DFT results

With r2SCAN meta-GGA, we obtain for Ti4NbCo [P4/mmm] a magnetization M of 0.1 μB per atom.

Calculations on Fr2BaSrF6 [Fm-3m] with r2SCAN meta-GGA (remark: doubtful: the cell and its end members may not have kept one structure) yield an enthalpy of mixing ΔH_mix from the Pm-3m end members FrSrF3 and FrBaF3 of -1.827 meV atom⁻¹.

With HSE06 hybrid DFT, we obtain for CaGeS2 [Pm] a calculated band gap Eg of 1.0 eV.

With HSE06+BSE, we obtain for AlVO4 [F-43m] (-2% biaxial strain in the (001) plane) a binding energy of the first direct exciton of 2.826 eV and a lowest optically allowed excitonic transition energy of 2.875 eV.

Calculations on MgCdZnSe3 [P3m1] with DFT (PBEsol) (remark: without LO-TO splitting) yield a highest optical phonon frequency at Γ of 298 1/cm.

With DFT-LDA, we obtain for CaLa2Zn [P4/mmm] (remark: doubtful) an average Fermi velocity of 2.480 10⁵ m/s.

Calculations on Cd4S3Te [Amm2] with optB86b-vdW yield a cell volume per atom of 28 Å³/atom.

With HSE06 hybrid DFT, we obtain for Mg4ZnSe5 [R3m] a cell volume per atom of 26 Å³/atom.

Calculations on LaInCu2O4 [P-3m1] with DFT (PBEsol) yield a me* of 0.42 m0.

Calculations on HfZrPt2Ga4 [Amm2] (pressurized to 4 GPa) with r2SCAN meta-GGA yield a maximum distance from Zr to its first-shell neighbors of 3.532 angstrom and a relative volume change of -2.387 %.

With HSE06 hybrid DFT, we obtain for SrAuAg [P-1] a calculated band gap Eg of 0.0 eV.

With WC, we obtain for ScZr5 [P-62m] an electronic DOS in a window of about ±0.2 eV centered on the Fermi energy of 0.773 states/eV per atom.

With PET-OMat-S (machine-learned potential), we obtain for Ga2AlPSb2 [P3m1] a formation enthalpy of -0.2 eV atom⁻¹.

With r2SCAN meta-GGA, we obtain for ZrTaSi2 [Pmc2_1] a ρ of 8.381 g/cm3, a mean nearest-neighbour (NN) spacing of 2.538 angstrom, a lattice parameter a of 3.772 angstrom, a lattice parameter b of 5.138 angstrom, a unit cell dimension c of 6.713 angstrom and a ⟨d⟩ from the Ta site to its 7 NNs of 2.705 angstrom.

Calculations on Ti3Si4C7 [R3m] with DFT (PBEsol) yield a lowest zone-center optical phonon frequency (negative if imaginary) of 36.27 1/cm.

With MGGAC, we obtain for RbO3Cl [R3m] a calculated lowest direct band-gap energy E_dir of 6.286 eV.

With r2SCAN meta-GGA, we obtain for LiHClBr [Cm] a calculated band gap Eg of 5.6 eV.

With DFT (PBEsol), we obtain for WPd3 [I4/mmm] (pressurized to 2.5 GPa) a lowest zone-center optical phonon frequency (negative if imaginary) of 127.5 1/cm.

Calculations on Cu2Al [I4/mmm] with optB88-vdW (remark: without LO-TO splitting) yield a highest optical phonon frequency at Γ of 268 1/cm.

With r2SCAN meta-GGA, we obtain for Al2In2PAsSb2 [Cm] (-0.5% uniaxial strain along [100]) a cell volume per atom of 28 Å³/atom.

With rVV10, we obtain for Br2ICl [C2/m] ((001) biaxial strain, ε = +3%) (remark: doubtful: it relaxed to a cell whose proportions differ from the given one's by over 8%) a cell volume per atom of 33 Å³/atom.

With DFT (PBEsol), we obtain for FeIr3 [P4/mmm] ((110) biaxial strain, ε = +3.6%) a cell volume per atom of 14 Å³/atom.

With HSE06 hybrid DFT, we obtain for Zr2CrN [P-3m1] a cell volume per atom of 17 Å³/atom.

With r2SCAN meta-GGA, we obtain for Y2ScRh3Ni3In3 [Imm2] ((010) biaxial strain, ε = +0.5%) a lattice parameter a of 4.636 angstrom, a lattice parameter b of 13.80 angstrom, a unit cell dimension c of 6.412 angstrom, a ρ of 8.517 g/cm3, a mean nearest-neighbour (NN) spacing of 2.741 angstrom and a distance from rhodium to the closest atom in its first coordination shell of 2.684 angstrom.

Calculations on CuPtF6 [R-3] with PBEsol+DMFT yield a maximum dynamically screened moment of a d shell in the paramagnetic state of 0.950 Bohr magnetons and a largest equal-time local magnetic moment of any d shell of 0.985 Bohr magnetons.

Calculations on NbTaC [P2_1/m] with SevenNet-0 (machine-learned potential) yield a bulk modulus K of 234 GPa.

With r2SCAN meta-GGA, we obtain for Hg3WN4 [I-42m] (remark: doubtful: the gap is so narrow that the bands may be crossed or inverted) a calculated band gap Eg of 0.0 eV.

Calculations on TaFe4Pd [F-43m] with MACE-MPA-0 (machine-learned potential) yield a bulk modulus K of 207 GPa.

With DFT (PBEsol), we obtain for Sc5Co4Ni [P4/mmm] (under uniaxial strain of +2.4% in the [100] direction) an electronic DOS in a window of about ±0.2 eV centered on the Fermi energy of 0.529 states/eV per atom, a spin polarisation near the Fermi level of 23.87 %, a largest local spin magnetic moment μ_spin of 0.445 Bohr magnetons, a strain energy per atom of 2.915 meV atom⁻¹ and a σ (uniaxial, tension positive) of 2.954 GPa.

Calculations on BaHgSe2 [Amm2] (+2% strain along the [100] axis, no transverse cell relaxation) with r2SCAN meta-GGA yield a lowest zone-center optical phonon frequency (negative if imaginary) of 23.94 1/cm, a ⟨ε∞⟩ of 6.651 and an orientationally averaged refractive index in the long-wavelength limit of 2.579.

With PET-MAD-S 1.6 (machine-learned potential), we obtain for Pb2SrS3 [Immm] a bulk modulus K of 54 GPa.

With DFT (PBEsol), we obtain for CaTiCu2Ge [I-4m2] a formation enthalpy of -0.2 eV atom⁻¹.